DFT results

With one-shot HSE06 on r²SCAN+rVV10 orbitals and geometries, we obtain for an unsupported (0001) slab of corundum-type α-Al2O3 (space group R-3c) containing 8 cation layers (indexing cell 4.8 Å × 4.8 Å × 13.0 Å, H2O uptake of 2 per 20 Å² per side) (remark: not checked against measurements) a ΔE vs. bulk α phase (R-3c) + free H2O at 0 K of -25.8 meV per cation.